Simulation summary

Crystal  Theory  Result
Na2HgO2(001) on trigonal GeO2(01-11), fit 2  r2SCAN+rVV10  minimum distance across the interface d_min 2.35 Å
Im-3m Nb(111) on P-6m2 InSe(0001)  r2SCAN+rVV10  minimum distance across the interface d_min 2.54 Å; interface dipole Δ -1.28 eV
I41md TaP(001) on Pnma Sr2Sn(100)  r2SCAN+rVV10  minimum distance across the interface d_min 2.91 Å; interface dipole Δ 2.91 eV
Fm-3m Co2MnSi(111) on R-3m GaGeTe(0001)  r2SCAN+rVV10  minimum distance across the interface d_min 2.60 Å; interface dipole Δ 0.0895 eV